Computed values

Formula & Space group & Theory & Formation energy from the elements [eV per atom] \\
\hline
Ta3W6NbMo2 & Immm, no. 71 & r²SCAN+D3(BJ)-ATM+SOC & -0.10 \\
Ta2Ru3Al & Cmmm, no. 65 & r²SCAN+SOC & -0.62 \\
Y3Ni2Au & P4/mmm & HSE06 & -0.53 \\
Cd2Zn3O5 & R3m, no. 160 & r2SCAN & -1.39 \\